Simulation summary

Calculations on ZrCrNi4Te6 (space group Pm) with rev-vdW-DF2 yield a magnetic moment of 0.07 μB per atom.
With HSE06, we obtain for BaVCl6 (space group R-3) (magnetic moments in a 120° spiral) a magnetic moment of 0.00 μB per atom.
Calculations on VPtS2Se2 (space group Pm) with HSE12s yield a magnetic moment of 0.24 μB per atom.
Calculations on Mn5Co6Si (space group Immm) with PBEsol yield a magnetic moment of 1.74 μB per atom.
Calculations on ScCrO4 (space group I4_1/amd) (↑↓↑↓ spin stacking of (001) planes) with OFR2 yield a magnetic moment of 0.00 μB per atom.
With r²SCAN, we obtain for Fe2Co3 (space group P3m1) a magnetic moment of 2.18 μB per atom.
With OFR2, we obtain for Ti2SiCrC4 (space group P3m1) (with the lattice vectors of Ti2SiMoC4) a magnetic moment of 0.25 μB per atom.
Calculations on FeCo7 (space group Pmmm) with rMS-RPBEl yield a magnetic moment of 1.88 μB per atom.
Calculations on NiFeSb2O8 (space group Cmmm) with PBEsol yield a magnetic moment of 0.30 μB per atom.
With HSE06, we obtain for NpS2 (space group P4/nmm) a magnetic moment of 1.28 μB per atom.
With PBEsol, we obtain for U2Fe3Al (space group P6_3/mmc) (remark: doubtful) a magnetic moment of 0.24 μB per atom.
Calculations on MnPd8 (space group I4/mmm) (ε_biax = -1% in the (110) plane) with r²SCAN yield a magnetic moment of 0.76 μB per atom.
Calculations on CuGeF4 (space group C2/c) (at 3 GPa) with HISS yield a magnetic moment of 0.17 μB per atom.
Calculations on AgCo4Ni3 (space group P3m1) (-0.75% biaxial strain in the (0001) plane) with optB88-vdW yield a magnetic moment of 1.00 μB per atom.
With PBEsol, we obtain for CoFe (space group C2/m) (+1.5% biaxial strain in the (001) plane) (remark: doubtful) a magnetic moment of 0.41 μB per atom. When unstrained CoFe (Pm-3m) is measured, the saturation moment per atom is 2.5 μB (0 K).
Calculations on K2CaMn2Te4 (space group Cm) with r²SCAN yield a magnetic moment of 0.00 μB per atom.